Calculated properties

Within LC-ωPBE-D3(BJ)/SMD//B3LYP-D4, the aqueous cleavage of the Si-H bond of SiH2(SiH3)-H (a cluster model of silicon) by HF2⁻ (3 further explicit waters, etchant at 1 mol/L, associative path) (remark: this method missed its lab check) is found to have an activation free energy at 25 °C (largest rise from the reactants or any earlier minimum) of 77.8 kJ mol⁻¹ and a lg(k/s⁻¹) per bond from Eyring theory at 25 °C and c(etchant) = 1 mol/L of -0.8.
The band of the C-C stretch of CH bonded to two C and Hf (mixed with the rock of CH3 bonded to N; skeletal bend at Hf bonded to five C, two N and O; the lower in wavenumber of 2 such; one mode per cell) at the reacting site before the step O-Hf(C5H5)(NMe2)2* → O-HfH(C5H5)(NMe2)* + MeN=CH2 (earlier: HfCp(NMe2)3 binds at O-H and loses NMe2 as HNMe2) on Q³ α-cristobalite SiO2(101) surface (4.9 SiOH nm⁻²) (1.6 nm² supercell) was studied in r²SCAN+rVV10, where its average length of the stretching bonds equals 1.416 Å, its interatomic force constant along the bond axis, from the Cartesian Hessian equals 29.0 eV/Å² and its share of the assigned vibration in the band equals 47 %.
[Zr(OH)2(H2O)6]²⁺(aq) (snub disphenoid, spin singlet) was studied in B3LYP-D4/C-PCM with no outer waters, where its maximum harmonic frequency ω_max equals 3824 1/cm.
Within PBEsol on rescaled r²SCAN geometries, a freestanding NW (wire axis ∥ [2-1-10], D = 1.14 nm) of TaN (P-6m2, No. 187) (28 atoms/cell, cell formula Ta14N14, 300 K, I ∥ wire axis) (remark: not checked against measurements) is found to have a ballistic Landauer conductance at μ − E_F = -0.2 eV of 7.24 G₀, a ballistic Landauer conductance at μ − E_F = -0.1 eV of 6.70 G₀, a ballistic Landauer conductance at μ − E_F = +0.1 eV of 6.15 G₀ and a ballistic Landauer conductance at μ − E_F = +0.2 eV of 6.83 G₀.
the surface reaction MoOCl4_ads → MoCl4_ads + O_ads on Mo(110) with 23.2 × 10¹⁴ cm⁻² of preadsorbed B (1.12 nm² surface supercell) was studied in harmonic transition-state theory on optB88-vdW//rev-vdW-DF2 (remark: the same calculation in rev-vdW-DF2 missed its lab check on clean surfaces' barriers; an adsorbed state may be short-lived; an earlier saddle may be higher; may be too fast, as any rise to the separated fragments isn't counted), where its log₁₀ of the forward rate constant k_f (s⁻¹) at 200 °C equals 2.9, its log₁₀ of the forward rate constant k_f (s⁻¹) at 300 °C equals 4.7 and its log₁₀ of the forward rate constant k_f (s⁻¹) at 400 °C equals 6.0.
The reaction Sn* + CH3COOH(g) → Sn(CH3COO)* + H* (on O) at a top Sn atom (originally bonded to 5 O) on adsorbate-free rutile-type SnO2(110) (surface unit cell of 1.29 nm²) was studied in HSE06-D3(BJ)//r²SCAN+rVV10 (remark: not checked against measurements; sensitive to the slab's thickness), where its reaction energy for uptake of the ligand equals -3.07 eV.
Within HSE06 on r²SCAN+rVV10 geometries, polar orthorhombic (Pca21) ZrO2 with Gd on 6.25% of the cation sites and compensating vacancies on 1.56% of the O sites ((111) film, biaxial strain ε = +1%, one Zr30Gd2O63 quasirandom cell, lowest-lying unconstrained +P to −P path found, 32 f.u.) (remark: 4f levels left out) is found to have a calculated VBM–CBM gap (at the transition state) of 5.39 eV.
As on O's site in Dy2O3 (Ia-3) was studied in r²SCAN with HSE06 band edges (remark: such peaks were too low in GaN; this method missed its lab check on levels), where its luminescence peak if a centre of charge -1 captures a hole radiatively equals 2.43 eV.